DFT results

Crystal & Space group & Case & Method & Electronic density of states near the Fermi level (within about 0.4 eV) [states/eV per atom] \\
\hline
In$_{3}$RhMg$_{2}$ & Pmma, #51 & neutral interstitial H, 24 atoms per supercell & DFT (LDA) & 0.317 \\